| formula | space group | case | functional | remark | result |
|---|---|---|---|---|---|
| pristine RuAl (110) facet | - | surface Al atom (bonded to 6 Ru and 4 Al, and to W of the adsorbate; 0.1 Å below the adsorbate-free surface's top heavy atom; one of 2 alike) beside reacted WCl5 (split into Cl3W (on Al and Ru) and 2 × Cl (on Al and Ru)), 1.00 nm⁻² coverage | r²SCAN on r²SCAN+rVV10 geometries | other products may be lower | Bader effective charge of aluminum in the ground state 1.85 e; Bader charge of Al with the core hole (hole charge included) 0.39 e; spread of the Al 2p3/2 initial-state shifts across like atoms (highest minus lowest) 0.08 eV |
| ZnTe (zinc telluride) | No. 216 | Al_Zn at the (111) intrinsic stacking fault, defect charge of +1 | DFT-r2SCAN | - | Bader charge of Al at the site nearest the fault plane 2.02 e; nearest-neighbour distance of Al at the site closest to the fault plane 2.647 Å; net atomic charge of Al from Bader analysis, far from the fault 2.02 e; nearest-neighbor distance of Al far from the fault 2.646 Å |